DFT results

## HgLiPS4 (1 0 0) surface (I-4, no. 82)
band alignment (HSE06, as a correction to r2SCAN+rVV10) results
barrier height min(Φe, Φh) from GaAs at the HSE06 level: 0.50 eV
VBO for holes coming from GaAs (HSE06, most stable face): 1.43 eV
conduction-band discontinuity with respect to GaAs (HSE06 hybrid functional, lowest-energy surface): 0.50 eV

## TbKS2 (10-14) surface (R-3m, no. 166)
band alignment (HSE06, as a correction to r2SCAN+rVV10) results
remark: 4f levels left out
barrier height min(Φe, Φh) from GaAs at the HSE06 level: 0.14 eV
VBO for holes coming from GaAs (HSE06, most stable face): 0.14 eV
conduction-band discontinuity with respect to GaAs (HSE06 hybrid functional, lowest-energy surface): 1.59 eV